Calculated properties

CuAsSe4 (C2/m), +5.4% shear strain between [100] and [010]; PBEsol+DMFT; computed energy band gap 0.00 eV